First-principles data

1. orthorhombic MoHfSi4C6 in #25: MS1 formation energy from the elements 0.02 eV atom⁻¹
2. trigonal V2TiS4Se2 in #164: PBEsol+DMFT highest long-lived on-site d-electron moment in the paramagnetic (PM) phase 0.672 Bohr magnetons, largest instantaneous d-shell moment m_inst 1.921 Bohr magnetons, quasiparticle mass enhancement factor m*/m_b 1.629